DFT results

CmWO3N in #9, species: N2, start: crystal by r²SCAN+rVV10 (remark: the crystal is unstable) => decomposition energy per N2 released -0.71 eV per molecule